Simulation summary

Na2KPS4 (I-42m) by r2SCAN+SOC -> hole eff. mass (directional harmonic avg.) 1.532 m_e
SrCaAgSb (F-43m) by mTASK -> hole eff. mass (directional harmonic avg.) 0.081 m_e
LiHfPtGa (F4̄3m) by PBEsol -> hole eff. mass (directional harmonic avg.) 0.608 m_e, Voigt–Reuss–Hill shear modulus 72.46 GPa, Hill Young's modulus EH 187.0 GPa, elastic constant C11 200.8 GPa, elastic constant C12 122.7 GPa
lutetium tantalate (Cmc2₁) by r²SCAN -> hole eff. mass (directional harmonic avg.) 1.836 m_e
CaBe₅P₄ (P3̄m1) by r²SCAN -> hole eff. mass (directional harmonic avg.) 0.436 m_e
W₂STe₂Se (Cm) by rVV10 (remark: doubtful: it relaxed to a cell whose proportions differ from the given one's by over 8%) -> hole eff. mass (directional harmonic avg.) 1.041 m_e, Voigt–Reuss–Hill shear modulus 31.62 GPa, Hill Young's modulus EH 77.39 GPa, maximum phonon frequency at Γ (simulation cell) 372.4 cm^-1, mixing energy relative to W₂STe₃ and W₂SSe₃ in the P3m1 structure 10.36 meV per atom, polycrystalline Poisson's ratio ν (Hill average) 0.224
Ag₂InGaF₆ (C2/m) by MGGAC -> hole eff. mass (directional harmonic avg.) 1.074 m_e
MgPb₄Se₅ (R3m) by PBEsol -> hole eff. mass (directional harmonic avg.) 0.626 m_e